{"formula": "Co8RhS8 (cobalt rhodium sulfide)", "sg": "#225", "xc": "HSE06", "largest absolute integrated magnetization in any Co atomic sphere [μB]": 1.99, "largest absolute integrated magnetization in any S atomic sphere [μB]": 0.12}